First-principles data

tetragonal SrCa2MgPd (#123) by r²SCAN → states at the Fermi level per eV per atom of its element (Sr 4d) 0.82, states at the Fermi level per eV per atom of its element (Ca 3d) 0.41, states at the Fermi level per eV per atom of its element (Pd 4d) 0.068
La2Y3Se4 (Immm) by r2SCAN+rVV10 → states at the Fermi level per eV per atom of its element (La 5d) 0.99, states at the Fermi level per eV per atom of its element (La 4f) 0.14, states at the Fermi level per eV per atom of its element (Y 4d) 0.75, states at the Fermi level per eV per atom of its element (Se 4p) 0.068